First-principles data

formula	symmetry	method	volume [Å³ per atom]
monoclinic CHg<sub>2</sub>NS	C2/m, No. 12	optB88-vdW	22.6